{"compound": "reconstructed F-terminated amorphous HfO2", "system": "recoil ejection of F from the surface, kick along the outward normal to the F atom, which has 1 F-Hf bond to the surface and is outermost, 1.19 nm² cell at 0 K, one trajectory after a recoil of 7.929 eV", "method": "r2SCAN molecular dynamics", "remark": "the fragment may still share charge with the slab where its flight was stopped; a learned potential made the glass", "peak restoring force on F [eV/Å]": 3.95, "outward normal displacement of F at peak force [Å]": 0.45, "polar ejection angle θ as the F clears the surface [°]": 2, "in-plane E_k of the F recoil as it escapes the surface [eV]": 0.00, "slab kinetic energy at the moment of F escape [eV]": 0.15, "max. displacement in the slab as the F gets clear [Å]": 0.17}